With r²SCAN on HSE06 geometries, we obtain for a pair made of a magnesium-on-zinc substitution and a vacancy on the zinc sublattice in zinc oxide (charge 0, spin 1, about C1 symmetry, nucleus: Zn with 4 O at 1.94 to 2.01 Å, 5.31 Å from the atom with the most spin) (remark: the isotropic part lacks core polarization) an a$_{iso}$(⁶⁷Zn) of -9.44 MHz and a ⁶⁷Zn anisotropic hyperfine constant b (A∥ = a + 2b) of -0.94 MHz.

Calculations on a pair made of a silicon-on-gallium substitution and an interstitial fluorine atom in IGZO (space group P2/m, no. 10) (Ga and Zn ordered in rows, charge +1, spin 1/2, about C1 symmetry, nucleus: Zn with 5 O at 1.95 to 2.17 Å, 2.0 Å from the atom with the most spin) with DFT-HSE06 (remark: a lower, rearranged state exists; the isotropic part lacks core polarization) yield an a$_{iso}$(⁶⁷Zn) of -23.8 MHz and a ⁶⁷Zn anisotropic hyperfine constant b (A∥ = a + 2b) of 0.88 MHz.